Crystal	Space group	Case	Functional	Remark	Vertical photoluminescence energy for electron capture at charge +5 [eV]	Franck-Condon photoionization energy for electron release from charge +4 [eV]
monoclinic HfO2	P21/c	P on O's site, on the O site with 4 Hf neighbours at a mean 2.20 Å, net spin 0 μB at charge +5 and 1 μB at charge +4, in a metastable form at charge +5	HSE06	it has rearranged away from the named sites; one charge is never the lowest (negative U); an unsure charge correction; such energies were too low in their lab check	1.13	5.61